DFT results

Formula  System  Functional  Bond length r(H–As) at the defect centre (64-site cell, one-point Brillouin-zone sampling) [Å]  Bond length r(Be–H) at the defect centre (64-site cell, one-point Brillouin-zone sampling) [Å]
zincblende AlAs  Be dopant on an Al site complexed with H in an interstitial position, charge 0, C3v symmetry  PBEsol at r2SCAN's lattice  1.559  1.726